DFT results

a collision-limit estimate on r2SCAN-D4//PBE0-D3(BJ) gives the gas-phase reaction TaF5(AsH3) → TaF5 + AsH3 (remark: not checked against measurements; at the collision or kT/h limit) an upper bound on log10(k∞/s⁻¹) at 200 °C of 13.0. LDA on PBEsol geometries predicts that Ru lattice sites left vacant at random in Ru₂Si (Pnma) (6.2 defects per 100 lattice sites, i.e. 9% of the Ru sublattice) has a N(EF) of 0.82 states/(eV atom). r2SCAN+rVV10 gives a free-standing (-201) film of 6 cation layers cut from β (C2/m) Ga2O3 (indexed on a 12.2 × 3.0 × 5.8 Å cell, 2×1 cell, with 2 × (O replaced by 2 F) on each face per 45 Å² cell) (remark: not checked against measurements) an effective coordination number (ECoN) of cation layer 1, counted from the surface (average of the two surfaces) of 5.3, an effective coordination number (ECoN) of cation layer 2, counted from the surface (average of the two surfaces) of 4.8 and an effective coordination number (ECoN) of cation layer 3, counted from the surface (average of the two surfaces) of 4.9. r2SCAN+rVV10 on rescaled r2SCAN geometries predicts that interstitial N in OsAl (Pm-3m) (under 1 bar of N2, if no compound forms) (remark: not checked against measurements) has a log10 of the equilibrium concentration of dissolved N in atoms per host atom at 100 °C of -16.6, a log10 of the equilibrium concentration of dissolved N in atoms per host atom at 400 °C of -11.2 and a log10 of the equilibrium concentration of dissolved N in atoms per host atom at 800 °C of -8.6. transition-state theory on CCSD(T)//PBE0-D3(BJ) predicts that the gas-phase reaction VO(OtBu)3 → VO(OH)(OtBu)2 + Me2C=CH2 (remark: not checked against measurements) has a log10 of the high-pressure-limit rate constant in s⁻¹ at 200 °C of -11.3, a log10 of the high-pressure-limit rate constant in s⁻¹ at 300 °C of -6.8 and a log10 of the high-pressure-limit rate constant in s⁻¹ at 400 °C of -3.6. RPBE//r2SCAN+rVV10 gives the ligand transfer O* + MoF6 → O-MoF5* + F*, which hands F to a top Mo atom (originally bonded to 6 O) on bare α-MoO3(010) (1.29 nm² cell) (remark: not checked against measurements; a higher saddle may lie on the way; a lower path may exist; the slab may be too thin) an intrinsic activation energy (relative to the adsorbed reactant) of 1.50 eV, a TS energy relative to separated reactants of 1.87 eV, a reverse barrier of 0.30 eV and an effective barrier, defined as the largest rise from any state to a later state of 1.87 eV. harmonic transition-state theory on optB88-vdW//rev-vdW-DF2 predicts that CH₃NC(CH₃)NCH₂* + O* -> CH₃NC(CH₃)NCH* + OH* on Ru (101̄5) (remark: the same calculation in rev-vdW-DF2 missed its lab check on barriers) has a log10 k_fwd (s⁻¹ per site, unit coverages) at 200 °C of -4.0, a log10 k_fwd (s⁻¹ per site, unit coverages) at 300 °C of -1.1, a log10 k_fwd (s⁻¹ per site, unit coverages) at 400 °C of 1.0 and a log10 of the reverse rate constant in s⁻¹ at 300 °C, per site at unit coverages of 2.6. ωB97M-V//ωB97X-D3(BJ) gives the gas-phase reaction Si(CH3)2(N(CH3)2)2 + cyclo[NHSiH2NHSiH2] → Si(CH3)2(N(CH3)2)(NHSiH2NHSiH2N(CH3)2) (second reactant: a molecular model of a silazane ring of two Si; surface modeled: silicon nitride) (remark: not checked against measurements; a structure keeps a stray imaginary mode) a ΔH_rxn at 298 K of -115.7 kJ mol⁻¹, a Gibbs free energy of reaction at 100 °C and 1 bar of -51.6 kJ mol⁻¹, a Gibbs free energy of reaction at 200 °C and 1 bar of -33.8 kJ mol⁻¹, a Gibbs free energy of reaction at 300 °C and 1 bar of -16.0 kJ mol⁻¹ and a Gibbs free energy of reaction at 400 °C and 1 bar of 1.7 kJ mol⁻¹. ωB97M-V//ωB97X-D3(BJ) gives gaseous Ru(OH)⁻ (quintet, anion of: hydroxoruthenium) (remark: the triplet is spin-contaminated, so the true gap may differ much; a ground state's spin is unsure) an electronic energy of the triplet state with respect to the quintet state of 0.10 eV. r2SCAN on r2SCAN+rVV10 geometries predicts that a surface O atom (bonded to H, Ti and 2 Sr; donating an H bond to O; 1.5 Å below the surface's top heavy atom; one of 4 alike) of hydroxylated tetragonal SrTiO3(001), SrO-ended, with 3.3 OH that bridge two Sr and 3.3 lattice OH per nm² (remark: the real surface's full reconstruction is left out; the surface is metastable, as it has a lower form) has an initial-state Bader charge of O (no core hole) of -1.42 e and a Bader charge on O in the core-hole state, including the charge of the hole of -0.88 e. CCSD(T)//ωB97X-D3(BJ) predicts that F⁻ production by DEA to gas-phase IrF₂Cl₂ with IrFCl₂ as the neutral fragment (remark: not checked against measurements) has a thermodynamic energy threshold E_thr at 0 K of -0.06 eV. harmonic transition-state theory on rev-vdW-DF2 predicts that the reaction SiI4* → SiI3* + I* on Si-terminated C54-TiSi2(111) (remark: this method missed its lab check on barriers; the saddle is mainly another motion than the bond's breaking) has a log10(k1/s⁻¹), forward step, T = 200 °C of 12.0, a log10(k1/s⁻¹), forward step, T = 300 °C of 12.1, a log10(k1/s⁻¹), forward step, T = 400 °C of 12.2, a log10 of the reverse rate constant in s⁻¹ at 300 °C, per site at unit coverages of 0.3 and a log10 of the reactive sticking coefficient at 300 °C of 0.0.